{"compound": "tetragonal O₄SnTi", "space_group": "I4₁md, #109", "system": "native O interstitial (Oᵢ)", "method": "r2SCAN with HSE06 band edges", "remark": "further charges may be stable", "transition level above valence band (0/-2) [eV]": 2.30, "transition level below conduction band (0/-2) [eV]": 1.13}
{"compound": "tetragonal As₄BeGe₂Zn", "space_group": "I4̄2m, #121", "system": "Li substitutional on Zn (Li_Zn)", "method": "r2SCAN with HSE06 band edges", "transition level above valence band (0/-1) [eV]": 0.02, "transition level below conduction band (0/-1) [eV]": 0.44}
{"compound": "B4 OZn", "system": "Mn substitutional on Zn (Mn_Zn)", "method": "r2SCAN with HSE06 band edges", "transition level above valence band (+3/+2) [eV]": 0.16, "transition level below conduction band (+3/+2) [eV]": 2.37}
{"compound": "orthorhombic O₄SrTe", "space_group": "Pbcn, #60", "system": "O vacancy defect (Vac_O), site 8d at 0.21 0.33 0.13", "method": "r2SCAN with HSE06 band edges", "remark": "further charges may be stable", "transition level above valence band (+2/+1) [eV]": 1.48, "transition level below conduction band (+2/+1) [eV]": 2.84, "transition level above valence band (+1/0) [eV]": 1.70, "transition level below conduction band (+1/0) [eV]": 2.62}
{"compound": "CaCl2-type O₂Pt", "system": "S substitutional on O (S_O)", "method": "HSE06", "transition level above valence band (+1/0) [eV]": 0.35, "transition level below conduction band (+1/0) [eV]": 1.69}
{"compound": "orthorhombic CdMg₂S₂Se", "space_group": "Cmc2₁, #36", "system": "Pm substitutional on Cd (Pm_Cd)", "method": "r2SCAN+rVV10 with HSE06 band edges", "remark": "further charges may be stable; 4f levels left out", "transition level above valence band (+1/-1) [eV]": 3.28, "transition level below conduction band (+1/-1) [eV]": 0.16}
{"compound": "rhombohedral O₂RbSm", "space_group": "R3̄m, #166", "system": "N substitutional on O (N_O)", "method": "HSE06", "remark": "4f levels left out", "transition level above valence band (0/-1) [eV]": 2.36, "transition level below conduction band (0/-1) [eV]": 2.58}
{"compound": "Sr2TbAlSe5", "space_group": "Cmc21", "system": "Li on Sr's site, site 4a at 0 0.12 0", "method": "DD-RSH-CAM", "remark": "4f levels left out", "transition level above valence band (+1/-1) [eV]": 0.66, "transition level below conduction band (+1/-1) [eV]": 2.24}
{"compound": "tetragonal AgGaSe₄Si", "space_group": "I4̄, #82", "system": "Si vacancy defect (Vac_Si)", "method": "HSE06", "remark": "further charges may be stable", "transition level above valence band (-2/-3) [eV]": 2.01, "transition level below conduction band (-2/-3) [eV]": 0.64, "transition level above valence band (-3/-4) [eV]": 2.47, "transition level below conduction band (-3/-4) [eV]": 0.17}
{"compound": "rhombohedral La₃O₆Y", "space_group": "R3̄, #148", "system": "interstitial H (Hᵢ)", "method": "HSE06", "transition level above valence band (+1/-1) [eV]": 3.40, "transition level below conduction band (+1/-1) [eV]": 1.99}
{"compound": "Al7BN8", "space_group": "Cm", "system": "V on Al's site, site 4b at 0.34 0.24 0.17", "method": "HSE06", "transition level above valence band (-1/-2) [eV]": 4.78, "transition level below conduction band (-1/-2) [eV]": 0.28}
{"compound": "orthorhombic KF·2H₂O", "space_group": "Pmc2₁, #26", "system": "F vacancy defect (Vac_F)", "method": "r2SCAN+rVV10 with HSE06 band edges", "transition level above valence band (+1/-1) [eV]": 5.48, "transition level below conduction band (+1/-1) [eV]": 1.79}
{"compound": "Hf3O3N2", "space_group": "Cm", "system": "Mn on Hf's site, site 2a at 0.73 0 0.88", "method": "HSE06", "transition level above valence band (-1/-2) [eV]": 2.33, "transition level below conduction band (-1/-2) [eV]": 2.22}
{"compound": "trigonal CdMgTe₂", "space_group": "P3m1, #156", "system": "Li substitutional on Cd (Li_Cd)", "method": "r2SCAN+rVV10 with HSE06 band edges", "remark": "further charges may be stable", "transition level above valence band (0/-1) [eV]": 0.23, "transition level below conduction band (0/-1) [eV]": 1.99}
{"compound": "orthorhombic B₅Lu₃O₁₂", "space_group": "Pmna, #53", "system": "native Lu interstitial (Luᵢ)", "method": "r2SCAN with HSE06 band edges", "transition level above valence band (+3/+2) [eV]": 4.69, "transition level below conduction band (+3/+2) [eV]": 2.48, "transition level above valence band (+2/+1) [eV]": 5.34, "transition level below conduction band (+2/+1) [eV]": 1.83, "transition level above valence band (+1/0) [eV]": 5.79, "transition level below conduction band (+1/0) [eV]": 1.38}
{"compound": "triclinic Hf₃O₈Zr", "space_group": "P1̄, #2", "system": "native Hf interstitial (Hfᵢ)", "method": "DD-RSH-CAM", "transition level above valence band (+4/+3) [eV]": 3.99, "transition level below conduction band (+4/+3) [eV]": 2.59, "transition level above valence band (+3/+2) [eV]": 4.69, "transition level below conduction band (+3/+2) [eV]": 1.88, "transition level above valence band (+2/+1) [eV]": 4.94, "transition level below conduction band (+2/+1) [eV]": 1.64}
{"compound": "tetragonal HgS₂Zn", "space_group": "P4̄m2, #115", "system": "S vacancy defect (Vac_S)", "method": "HSE06", "remark": "further charges may be stable", "transition level above valence band (+2/0) [eV]": 0.84, "transition level below conduction band (+2/0) [eV]": 0.70}
{"compound": "orthorhombic Cl₁₉LiNb₆", "space_group": "Pmma, #51", "system": "Nb vacancy defect (Vac_Nb), site 4j at 0.19 0.5 0.28", "method": "HSE06", "remark": "further charges may be stable", "transition level above valence band (0/-1) [eV]": 1.24, "transition level below conduction band (0/-1) [eV]": 0.44}
{"compound": "La2MgNiO6", "space_group": "R-3", "system": "Zr on La's site", "method": "r2SCAN with HSE06 band edges", "remark": "further charges may be stable", "transition level above valence band (+1/0) [eV]": 2.03, "transition level below conduction band (+1/0) [eV]": 0.64}
{"compound": "rhombohedral BaCr₂O₈Rb₂", "space_group": "R3̄m, #166", "system": "O vacancy defect (Vac_O)", "method": "DD-RSH-CAM", "remark": "further charges may be stable", "transition level above valence band (+2/+1) [eV]": 3.26, "transition level below conduction band (+2/+1) [eV]": 3.48, "transition level above valence band (+1/0) [eV]": 4.19, "transition level below conduction band (+1/0) [eV]": 2.55}
{"compound": "orthorhombic CdSTe₄Zn₄", "space_group": "Imm2, #44", "system": "Li substitutional on Cd (Li_Cd)", "method": "DD-RSH-CAM", "transition level above valence band (0/-1) [eV]": 0.05, "transition level below conduction band (0/-1) [eV]": 2.38}
{"compound": "tetragonal OTeZr", "space_group": "P4/nmm, #129", "system": "F substitutional on O (F_O)", "method": "r2SCAN+rVV10 with HSE06 band edges", "remark": "further charges may be stable", "transition level above valence band (+1/0) [eV]": 1.25, "transition level below conduction band (+1/0) [eV]": 0.04}
{"compound": "YSc3O6", "space_group": "P21/m", "system": "Co on Sc's site, site 2e at 0.17 0.25 0.59", "method": "r2SCAN with HSE06 band edges", "transition level above valence band (-1/-2) [eV]": 4.22, "transition level below conduction band (-1/-2) [eV]": 0.04}
{"compound": "cinnabar (HgS)", "system": "Li substitutional on Hg (Li_Hg)", "method": "DD-RSH-CAM", "transition level above valence band (0/-1) [eV]": 1.23, "transition level below conduction band (0/-1) [eV]": 1.13}
{"compound": "breyite (CaO₃Si)", "system": "native Si interstitial (Siᵢ)", "method": "r2SCAN with HSE06 band edges", "transition level above valence band (+4/+2) [eV]": 2.88, "transition level below conduction band (+4/+2) [eV]": 3.72, "transition level above valence band (+2/0) [eV]": 4.58, "transition level below conduction band (+2/0) [eV]": 2.02, "transition level above valence band (0/-1) [eV]": 4.75, "transition level below conduction band (0/-1) [eV]": 1.84}
{"compound": "ZnBeTe2", "space_group": "Pmn21", "system": "F on Te's site, site 2a at 0 0.1 0.38", "method": "HSE06", "transition level above valence band (+1/-1) [eV]": 1.11, "transition level below conduction band (+1/-1) [eV]": 1.46, "transition level above valence band (-1/-2) [eV]": 2.41, "transition level below conduction band (-1/-2) [eV]": 0.17}
{"compound": "trigonal HgMgSe₂", "space_group": "P3m1, #156", "system": "Mg vacancy defect (Vac_Mg)", "method": "r2SCAN+rVV10 with HSE06 band edges", "transition level above valence band (+2/-1) [eV]": 0.39, "transition level below conduction band (+2/-1) [eV]": 0.76, "transition level above valence band (-1/-2) [eV]": 0.63, "transition level below conduction band (-1/-2) [eV]": 0.51}
{"compound": "tetragonal BeGe₂N₄Zn", "space_group": "I4̄, #82", "system": "Li substitutional on Zn (Li_Zn)", "method": "HSE06", "remark": "further charges may be stable", "transition level above valence band (0/-1) [eV]": 0.47, "transition level below conduction band (0/-1) [eV]": 3.36}
{"compound": "monoclinic S₅Sc₄Se", "space_group": "C2/m, #12", "system": "Sc vacancy defect (Vac_Sc), site 4i at 0.49 0 0.73", "method": "HSE06", "transition level above valence band (+1/-1) [eV]": 0.82, "transition level below conduction band (+1/-1) [eV]": 0.17, "transition level above valence band (-1/-2) [eV]": 0.86, "transition level below conduction band (-1/-2) [eV]": 0.13, "transition level above valence band (-2/-3) [eV]": 0.91, "transition level below conduction band (-2/-3) [eV]": 0.08}
{"compound": "fluorite CaF₂", "system": "complex formed by a Ca vacancy defect and a La substitutional on Ca (Vac_Ca–La_Ca)", "method": "PBE0", "remark": "at or just beyond a band edge in HSE06", "transition level above valence band (-1/-2) [eV]": 9.90, "transition level below conduction band (-1/-2) [eV]": 0.32}
{"compound": "InO₄V-V", "system": "In antisite on the vanadium site (In_V)", "method": "HSE06", "transition level above valence band (-1/-2) [eV]": 0.90, "transition level below conduction band (-1/-2) [eV]": 2.14}
{"compound": "orthorhombic CdCu₂Se₄Si", "space_group": "Pmn2₁, #31", "system": "P substitutional on Si (P_Si)", "method": "HSE06", "transition level above valence band (+1/0) [eV]": 1.13, "transition level below conduction band (+1/0) [eV]": 0.44, "transition level above valence band (0/-1) [eV]": 1.17, "transition level below conduction band (0/-1) [eV]": 0.40}